DFT results

According to r²SCAN+rVV10, a free-standing (110) film of 8 cation layers cut from monoclinic (P21/c) ZrO2 (at -1.5% biaxial strain, bare) (remark: this method missed its lab check) has a Δd_1,2/d_bulk (cation layers counted from the surface, average of both surfaces) of -15.6 %, a Δd_2,3/d_bulk (cation layers counted from the surface, average of both surfaces) of 7.6 %, a Δd_3,4/d_bulk (cation layers counted from the surface, average of both surfaces) of -5.1 % and a Δd_4,5/d_bulk (cation layers counted from the surface, average of both surfaces) of 3.3 %.
At the r²SCAN+rVV10 level, an unsupported (100) nanosheet comprising 6 cationic layers of antipolar Pbca-HfO2 (indexed on a 10.0 × 5.2 × 5.0 Å cell, with 2 × (O added as a peroxide) on each face per 26 Å² cell) (remark: not checked against measurements) shows a deviation of the cation interplanar spacing d_1,2 from its bulk value (planes indexed from the higher-vacuum-level surface) of 1.8 %, a deviation of the cation interplanar spacing d_2,3 from its bulk value (planes indexed from the higher-vacuum-level surface) of 0.0 %, a deviation of the cation interplanar spacing d_3,4 from its bulk value (planes indexed from the higher-vacuum-level surface) of 0.4 %, a deviation of the cation interplanar spacing d_4,5 from its bulk value (planes indexed from the higher-vacuum-level surface) of -0.3 % and a deviation of the cation interplanar spacing d_5,6 from its bulk value (planes indexed from the higher-vacuum-level surface) of 5.2 %.
According to r²SCAN+rVV10, an unsupported (001) nanosheet comprising 6 cationic layers of t-Hf0.5Zr0.5O2 (P42/nmc) (indexed on a 3.6 × 3.6 × 5.2 Å cell, Hf and Zr in alternate planes, with 2 HCl taken up on each face per 26 Å² cell) (remark: not checked against measurements) has a Δd_1,2/d_bulk (cation layers counted from the surface, average of both surfaces) of -1.1 %, a Δd_2,3/d_bulk (cation layers counted from the surface, average of both surfaces) of 0.1 % and a Δd_3,4/d_bulk (cation layers counted from the surface, average of both surfaces) of 0.1 %.